{"formula": "ZnAl7", "sg": "P4/mmm", "xc": "optB86b-vdW", "density of states within about 0.2 eV of the Fermi level [states/eV per atom]": 0.392}
{"formula": "cubic Laves phase CaPd₂", "xc": "LDA", "density of states within about 0.2 eV of the Fermi level [states/eV per atom]": 0.584}
{"formula": "tetragonal WSi2", "sg": "I4/mmm", "xc": "r²SCAN", "density of states within about 0.2 eV of the Fermi level [states/eV per atom]": 0.069}
{"formula": "Fe3NiO4", "sg": "Pmmm", "case": "+2% biaxial strain in the (001) plane", "xc": "PBEsol", "remark": "doubtful", "density of states within about 0.2 eV of the Fermi level [states/eV per atom]": 0.989, "spin polarisation near the Fermi level [%]": -44.74, "energy relative to the unstrained cell [meV/atom]": 21.62}
{"formula": "O₄TaW", "sg": "No. 119", "case": "at 12 GPa, started as I-4m2", "xc": "PBE", "density of states within about 0.2 eV of the Fermi level [states/eV per atom]": 0.207}
{"formula": "CSi₃", "sg": "No. 156", "case": "-0.5% uniaxial strain along [0001]", "xc": "PBEsol", "density of states within about 0.2 eV of the Fermi level [states/eV per atom]": 0.246, "mean Fermi velocity [10⁵ m/s]": 5.506, "energy relative to the unstrained cell [meV/atom]": 0.137, "uniaxial stress, positive in tension [GPa]": -1.244}
{"formula": "CN₂Nb₃Ru", "sg": "No. 107", "case": "at 2 GPa", "xc": "PBE", "density of states within about 0.2 eV of the Fermi level [states/eV per atom]": 0.589}
{"formula": "Cu₂Mg₃P₂S", "sg": "No. 123", "xc": "r²SCAN", "density of states within about 0.2 eV of the Fermi level [states/eV per atom]": 0.430}
{"formula": "AgPd₃Sn", "sg": "No. 160", "xc": "PBE", "density of states within about 0.2 eV of the Fermi level [states/eV per atom]": 0.963, "shear modulus (Hill average) [GPa]": 21.19, "Young's modulus (Hill average) [GPa]": 59.40, "Poisson's ratio (Hill average)": 0.402, "longitudinal speed of sound in a polycrystal [km/s]": 3.576, "transverse speed of sound in a polycrystal [km/s]": 1.450}
{"formula": "CaF2-type CoSi₂", "case": "at 6 GPa", "xc": "RPBE", "density of states within about 0.2 eV of the Fermi level [states/eV per atom]": 0.348, "mean Fermi velocity [10⁵ m/s]": 7.387}
{"formula": "SrZrSe3", "sg": "P63/mmc", "xc": "r²SCAN", "remark": "doubtful", "density of states within about 0.2 eV of the Fermi level [states/eV per atom]": 0.091}
{"formula": "Co₃Fe₄", "sg": "No. 166", "xc": "PW91", "density of states within about 0.2 eV of the Fermi level [states/eV per atom]": 1.239, "spin polarisation near the Fermi level [%]": -51.68, "largest spin moment on one atom [μB]": 2.496}
{"formula": "Fe2S2Se", "case": "sheet", "xc": "WC", "remark": "not the ground state", "density of states within about 0.2 eV of the Fermi level [states/eV per atom]": 1.143, "spin polarisation near the Fermi level [%]": -1.47, "largest spin moment on one atom [μB]": 0.705}
{"formula": "MnFeCo2", "sg": "P2/m", "case": "+2% uniaxial strain along [100]", "xc": "PBE", "remark": "doubtful", "density of states within about 0.2 eV of the Fermi level [states/eV per atom]": 0.974}
{"formula": "PtRu₃", "sg": "No. 25", "case": "+1.6% uniaxial strain along [010]", "xc": "r²SCAN", "density of states within about 0.2 eV of the Fermi level [states/eV per atom]": 1.085, "mean Fermi velocity [10⁵ m/s]": 3.934, "energy relative to the unstrained cell [meV/atom]": 4.841, "uniaxial stress, positive in tension [GPa]": 7.195}
{"formula": "Ag₂LiPd₂Y₃", "sg": "No. 166", "xc": "PBE", "density of states within about 0.2 eV of the Fermi level [states/eV per atom]": 0.669}
{"formula": "CN₂Ti₃", "sg": "No. 164", "case": "on the lattice of Hf3CN2", "xc": "PBE", "density of states within about 0.2 eV of the Fermi level [states/eV per atom]": 0.522, "Drude plasma energy (mean over directions) [eV]": 4.884, "Drude plasma energy (in the basal plane) [eV]": 5.024, "Drude plasma energy (along c) [eV]": 4.593, "resistivity times mean free path, ρλ (mean over directions) [10⁻¹⁶ Ω m²]": 9.939, "resistivity times mean free path, ρλ (in the basal plane) [10⁻¹⁶ Ω m²]": 9.558}
{"formula": "HgLa₂PbSi₂", "sg": "No. 44", "xc": "PW91", "density of states within about 0.2 eV of the Fermi level [states/eV per atom]": 0.387}
{"formula": "CrHfN₃Zr", "sg": "No. 107", "xc": "r²SCAN", "density of states within about 0.2 eV of the Fermi level [states/eV per atom]": 0.262, "spin polarisation near the Fermi level [%]": 5.60}
{"formula": "C₂TiV", "sg": "No. 123", "xc": "RPBE", "density of states within about 0.2 eV of the Fermi level [states/eV per atom]": 0.450, "mean Fermi velocity [10⁵ m/s]": 4.134}
{"formula": "In₆LaSc", "sg": "No. 123", "case": "+3.6% biaxial strain in the (001) plane", "xc": "PBE", "density of states within about 0.2 eV of the Fermi level [states/eV per atom]": 0.558}
{"formula": "Ga₂Ge₂Se₅", "sg": "No. 164", "case": "at 2 GPa", "xc": "rev-vdW-DF2", "density of states within about 0.2 eV of the Fermi level [states/eV per atom]": 0.183}
{"formula": "HfN₅Nb₄", "sg": "No. 87", "case": "+4.5% shear strain between [001] and [100]", "xc": "WC", "density of states within about 0.2 eV of the Fermi level [states/eV per atom]": 0.321}
{"formula": "C₂HfNb", "sg": "No. 123", "xc": "r²SCAN", "density of states within about 0.2 eV of the Fermi level [states/eV per atom]": 0.281, "mean Fermi velocity [10⁵ m/s]": 7.493, "shear modulus (Hill average) [GPa]": 213.8, "Young's modulus (Hill average) [GPa]": 512.4, "elastic constant C11 [GPa]": 553.9, "elastic constant C12 [GPa]": 170.2}
{"formula": "LaSbSeZn", "sg": "No. 129", "xc": "LDA", "remark": "doubtful", "density of states within about 0.2 eV of the Fermi level [states/eV per atom]": 0.191}
{"formula": "ordered NiGe₀.₂₅Si₀.₇₅", "sg": "No. 6", "case": "+0.75% uniaxial strain along [001]", "xc": "PBEsol", "density of states within about 0.2 eV of the Fermi level [states/eV per atom]": 0.274}
{"formula": "Co₃Mn₃Sn₂", "sg": "No. 38", "case": "-3% biaxial strain in the (001) plane", "xc": "r²SCAN", "density of states within about 0.2 eV of the Fermi level [states/eV per atom]": 0.535, "spin polarisation near the Fermi level [%]": -30.56, "largest spin moment on one atom [μB]": 3.565}
{"formula": "HfW₂", "sg": "No. 227", "case": "on the lattice of HfV2", "xc": "PBEsol", "density of states within about 0.2 eV of the Fermi level [states/eV per atom]": 0.404}
{"formula": "Cu₃Li", "sg": "No. 139", "case": "-0.5% biaxial strain in the (110) plane", "xc": "PBEsol", "density of states within about 0.2 eV of the Fermi level [states/eV per atom]": 0.310, "mean Fermi velocity [10⁵ m/s]": 8.831}
{"formula": "SnTa₃", "sg": "No. 223", "xc": "PBE", "density of states within about 0.2 eV of the Fermi level [states/eV per atom]": 1.122}
{"formula": "RhRu", "sg": "No. 5", "case": "-0.5% biaxial strain in the (010) plane", "xc": "r²SCAN", "density of states within about 0.2 eV of the Fermi level [states/eV per atom]": 0.908, "energy relative to the unstrained cell [meV/atom]": 1.458, "mean in-plane stress, positive in tension [GPa]": -3.247}
{"formula": "HfRhGe", "sg": "P-62m", "case": "-3% biaxial strain in the (0001) plane, other dimensions held", "xc": "SCAN", "density of states within about 0.2 eV of the Fermi level [states/eV per atom]": 0.500}